With hybrid DFT (HSE06), we obtain for a Ga vacancy near the HfO$_2$/GaAs(110) interface (distance 3.3 Å into GaAs from interface 2, (110) lower face of GaAs meeting HfO$_2$, site coordinated by 4 As) (remark: one site in one model; this method missed its lab check) a trap energy E$_T$ − E$_v$ in GaAs band-edge reference, vertical transition -2 → -3 of 0.92 eV, a reorganization energy in the final charge state, q = -2 → -3 of 0.28 eV, a trap energy E$_T$ − E$_v$ in GaAs band-edge reference, vertical transition -3 → -2 of 0.45 eV, a reorganization energy in the final charge state, q = -3 → -2 of 0.20 eV and a mass-weighted atomic displacement on charge capture or emission, ΔQ (-2/-3) of 3.4 amu^½ Å.